Within hybrid DFT (HSE06), the (001) surface of MgRhIn2 [Cmcm] (4.2 Å film) is found to have a work function of 3.45 eV. Ga2Ti3N (001) [P4_132] (10.2-Å-thick slab) was studied in r²SCAN+rVV10, where its work function equals 3.87 eV. The (10-10) surface of Mo2GaC MAX phase [P63/mmc] (13.1 Å film) was studied in DFT (r2SCAN), where its work function equals 4.17 eV. Within DFT (LDA), a (110) film of ScZrPtPd (about 9 Å thick) is found to have a work function of 3.41 eV. VTi2C (11-20) [P6_3/mmc] (4.4-Å-thick slab) was studied in HSEsol, where its work function equals 3.40 eV. Within rVV10, a 2D slab of Sn2Ti2SSe7 [Cm] (2 layers thick) (remark: doubtful) is found to have a work function of 5.90 eV. molybdenum diarsenide (100) [Cmc2_1] (9.7-Å-thick slab) was studied in hybrid DFT (HSE06), where its work function equals 4.03 eV. Ni5Pt (10-10) [P-3m1] (6.6-Å-thick slab) was studied in hybrid DFT (HSE06), where its work function equals 4.57 eV. A film with its surfaces parallel to the (10-11) planes of Cu2LaP2 (thickness: approx. 12 Å, indexing: ordered cell) was studied in DFT (PBEsol), where its work function equals 4.06 eV. Zn3Au2 (11-20) [P-3m1] (8.6-Å-thick slab) was studied in PBEsol+D3(BJ), where its work function equals 4.63 eV. Within DFT (PBEsol), the (11-20) surface of Co5Pd [P-3m1] (7.6 Å film) is found to have a work function of 4.55 eV. Within DFT (r2SCAN), Bi2In6Co (10-10) [P-62m] (20.7-Å-thick slab) is found to have a work function of 4.29 eV. The (001) surface of Pd2Au [C2/c] (4.6 Å film) was studied in DFT (PBEsol), where its work function equals 5.52 eV. A sheet of AgBrCl [Cm] (2 layers) was studied in HSE06+D3(BJ) (remark: doubtful), where its work function equals 6.70 eV. GaIrY (001) [Pnma] (11.5-Å-thick slab) was studied in SCAN+rVV10, where its work function equals 3.12 eV. Within DFT (PBEsol), IrMnTi4 (110) [P4/mmm] (8.5-Å-thick slab) is found to have a work function of 4.27 eV.